BaSrHfS4 [Cmcm] by SevenNet-0 (machine-learned potential) → formation energy per atom -1.89 eV atom⁻¹
TaRh [P4/nmm] by HSE06 (remark: doubtful: it includes the strain energy of another functional's geometry) → formation energy per atom -0.57 eV atom⁻¹
In3B3N4Sb2 [Amm2] by r²SCAN+D3(BJ) → formation energy per atom 0.09 eV atom⁻¹
Ag2Rh5 [I4/mmm] by HSE06 → formation energy per atom 0.10 eV atom⁻¹
BiSbTe3 [R3m] by rVV10 → formation energy per atom -0.17 eV atom⁻¹
Li2MgSiTe4 [I-4] by r2SCAN → formation energy per atom -0.76 eV atom⁻¹
Zr4RhCo [I422] by r2SCAN → formation energy per atom -0.38 eV atom⁻¹
CoNiZrSi2 [F222] by PET-OMat-S (machine-learned potential) → formation energy per atom -0.79 eV atom⁻¹
Ni2Au [P-3m1] by LDA → formation energy per atom 0.25 eV atom⁻¹
AlNbO4 [P21212] by vdW-DF-cx → formation energy per atom -2.95 eV atom⁻¹
La4InGaN2 [P-6m2] by r2SCAN → formation energy per atom -0.91 eV atom⁻¹
CuSnSb [F-43m] by LDA → formation energy per atom 0.05 eV atom⁻¹